Calculations on a MoSe<sub>2</sub>(bottom)/MoSe<sub>2</sub>(middle)/WSe<sub>2</sub>(top) trilayer in AbA BaB AcA registry (atomic planes listed from the bottom, A/B/C for anions, layers strained to share one in-plane unit cell) with rev-vdW-DF2 with spin-orbit coupling (remark: not checked against measurements) yield a layer 2 character of the conduction-band minimum (bottom layer = 1) of 54 % and a layer 3 character of the conduction-band minimum (bottom layer = 1) of 10 %.
With rev-vdW-DF2 with spin-orbit coupling, we obtain for a 3-layer stack of WSe2 in AbA BcB CbC stacking (sites lettered from the bottom, anions in capitals) (remark: not checked against measurements) a layer 2 character of the conduction-band minimum (bottom layer = 1) of 47 % and a layer 3 character of the conduction-band minimum (bottom layer = 1) of 12 %.
With rev-vdW-DF2 with spin-orbit coupling, we obtain for a 3-layer stack of H-MoTe2 in AbA CaC AcA stacking (stacking order: bottom → top, anions: uppercase) (remark: not checked against measurements) a layer 2 character of the conduction-band minimum (bottom layer = 1) of 51 % and a layer 3 character of the conduction-band minimum (bottom layer = 1) of 32 %.
With rev-vdW-DF2 with spin-orbit coupling, we obtain for a stack of WS2, MoS2 and WS2 (bottom to top) in AbA BcB CaC stacking (sites lettered from the bottom, anions in capitals, strained to a common lattice) (remark: not checked against measurements) a layer 2 character of the conduction-band minimum (bottom layer = 1) of 58 % and a layer 3 character of the conduction-band minimum (bottom layer = 1) of 12 %.